{"formula": "germanium (Ge)", "case": "(N_Ge + Al_Ge) complex, at the measured lattice, charge 0, C3v symmetry, local vibrational mode: the 3rd highest of 4, shared by the defect's N and Al, 2-fold degenerate", "xc": "DFT-r2SCAN", "fraction of the mode's kinetic energy localized on the defect's Al atom": 0.59, "fraction of the mode's kinetic energy localized on the defect's N atom": 0.13, "kinetic energy fraction of the mode localised on the largest contributor of the 3 Ge neighbours at 2.52 Å from the defect Al": 0.07, "fraction of the mode's kinetic energy on a Ge atom 2.52 Å from the defect's Al atom (2nd largest fraction among 3 such atoms)": 0.07, "3rd highest kinetic energy distribution (KED) fraction among the 3 germanium atoms 2.52 Å from the defect's aluminum": 0.07}
{"formula": "gallium nitride (GaN)", "case": "(B_Ga + As_N) complex, charge 0, Cs symmetry, local vibrational mode: the 5th highest of 5, mostly of atoms other than the defect's B, in a phonon gap", "xc": "DFT-r2SCAN", "fractional contribution to the kinetic energy of the mode from one arsenic atom located 2.02 Å from the defect boron": 0.40, "fractional contribution of a nearby gallium atom to the kinetic energy of the mode (greater of 2 such contributions)": 0.27, "squared amplitude of the normalized mass-weighted eigenvector on a nearby Ga atom (smaller value of 2 such atoms)": 0.09}
{"formula": "cadmium telluride (CdTe)", "case": "(H_i + Ag_Cd) complex, charge 0, C3v symmetry, local vibrational mode: the highest of 2, mainly a stretch of Te-H", "xc": "DFT-r2SCAN", "fraction of the mode's kinetic energy localized on the defect's H atom": 0.99, "tilt of the defect H atom's oscillation direction away from ⟨111⟩ [degrees]": 0}
{"formula": "4H-silicon carbide", "case": "substitutional vanadium impurity at the silicon site complexed with antisite carbon on the silicon sublattice, 4H polytype, charge -1, C1 symmetry, local vibrational mode: the 5th highest of 5 found about its light atoms, mostly of atoms other than the defect's C, in a phonon gap", "xc": "DFT-r2SCAN", "remark": "the defect has a further local mode, which wasn't calculated", "modal kinetic energy fraction (one C at 1.70 Å from the defect C)": 0.30, "fractional contribution of a nearby carbon atom to the kinetic energy of the mode (greater of 2 such contributions)": 0.16, "modal kinetic energy fraction (one C at 1.69 Å from the defect C)": 0.11, "fraction of the mode's kinetic energy localized on the defect's C atom": 0.09, "squared amplitude of the normalized mass-weighted eigenvector on a nearby C atom (smaller value of 2 such atoms)": 0.08}